First-principles data

LAK gives Sn$_{2}$Si$_{3}$ (space group #74) (same cell size and shape as Ge$_{2}$Si$_{3}$) a DOS within ~0.2 eV of E$_{F}$ of 0.030 states/eV per atom.
rev-vdW-DF2+SOC gives MnFe$_{3}$S$_{4}$ (space group #111) a DOS within ~0.2 eV of E$_{F}$ of 0.746 states/eV per atom, a largest on-site spin moment of 1.092 Bohr magnetons and a largest magnitude of the atomic orbital moment μ$_{L}$ of 0.030 Bohr magnetons.
r2SCAN meta-GGA gives MnCo$_{6}$ (space group #12) a DOS within ~0.2 eV of E$_{F}$ of 0.602 states/eV per atom, a near-E$_{F}$ spin polarization of -54.23 % and a largest on-site spin moment of 3.202 Bohr magnetons.
r2SCAN meta-GGA gives NbCo$_{2}$NiSi$_{5}$ (space group #156) (uniaxial strain ε = +1.5% along [1$\bar{1}$00]) a DOS within ~0.2 eV of E$_{F}$ of 0.213 states/eV per atom, a strain energy E$_{s}$ of 2.064 meV per atom and a stress along the uniaxial loading direction (positive for tension) of 3.422 GPa.
MS2 gives Pt$_{2}$Cu$_{3}$Al$_{5}$ (space group #123) (uniaxial strain ε = +3.6% along [110]) a DOS within ~0.2 eV of E$_{F}$ of 0.274 states/eV per atom.
DFT-LDA gives La$_{2}$PdAs$_{2}$ (space group #194) (pressure: 1.5 GPa) a DOS within ~0.2 eV of E$_{F}$ of 0.225 states/eV per atom.
r2SCAN meta-GGA predicts that HfZrCo$_{2}$Zn$_{2}$ (space group #38) (shear strain of +1.5% between the [010] and [100] directions) has a DOS within ~0.2 eV of E$_{F}$ of 0.519 states/eV per atom, a strain energy E$_{s}$ of 1.168 meV per atom and a shear component of the stress tensor of 1.678 GPa.
OFR2 gives Sc$_{2}$SbTe (space group #59) (same cell size and shape as Sc$_{2}$SbSe) a DOS within ~0.2 eV of E$_{F}$ of 0.446 states/eV per atom.
rev-vdW-DF2 predicts that Ta$_{2}$SnS$_{4}$Se$_{2}$ (space group #156) ((0001)-plane biaxial strain: -1.2%) has a DOS within ~0.2 eV of E$_{F}$ of 0.723 states/eV per atom, a strain energy E$_{s}$ of 2.471 meV per atom and an average in-plane normal stress (+ tensile, − compressive) of -1.424 GPa.
HSE06 hybrid DFT gives NbRuCoAl (space group #47) a DOS within ~0.2 eV of E$_{F}$ of 0.326 states/eV per atom, a near-E$_{F}$ spin polarization of 70.95 %, a VRH shear modulus G of 106.5 GPa, an E$_{VRH}$ of 270.8 GPa, a largest on-site spin moment of 1.635 Bohr magnetons and a Poisson's ratio from the Hill-averaged bulk and shear moduli of 0.272.
SCAN+rVV10 gives Sc$_{2}$HfAs$_{3}$ (space group #139) a DOS within ~0.2 eV of E$_{F}$ of 0.259 states/eV per atom.
LAK predicts that CdTa2Mo (space group P4/mmm) (on the lattice of CdZr2Mo) has a DOS within ~0.2 eV of E$_{F}$ of 0.445 states/eV per atom.
mBEEF gives Sr2Ga2Bi (space group Cmmm) a DOS within ~0.2 eV of E$_{F}$ of 0.507 states/eV per atom.
DFT (PBEsol) gives Ni2Se3 (space group R-3) (remark: doubtful) a DOS within ~0.2 eV of E$_{F}$ of 0.557 states/eV per atom.
DFT (PBEsol) predicts that TiCo$_{4}$Al$_{3}$ (space group #139) has a DOS within ~0.2 eV of E$_{F}$ of 0.634 states/eV per atom, a near-E$_{F}$ spin polarization of 45.46 % and a largest on-site spin moment of 0.277 Bohr magnetons.
DFT-LDA gives cubic BaFeO$_{3}$ (uniaxial strain ε = +2.4% along [111]) a DOS within ~0.2 eV of E$_{F}$ of 0.255 states/eV per atom, a near-E$_{F}$ spin polarization of -23.53 % and a largest on-site spin moment of 2.765 Bohr magnetons.